First-principles data

cubic IrNiTi2 [Fm-3m], (1 1 1) surface, Ti termination above Ir; r2SCAN meta-GGA; electron work function 2.96 eV
CaGaN [P4/nmm], (100) surface, ending in half a plane of CaGaN over CaGaN; r2SCAN meta-GGA; surface relaxation Δz of the outer Ca atoms (relative to the slab center, outward positive) -0.15 Å; surface relaxation Δz of the outer Ga atoms (relative to the slab center, outward positive) -0.07 Å; surface relaxation Δz of the outer N atoms (relative to the slab center, outward positive) -0.25 Å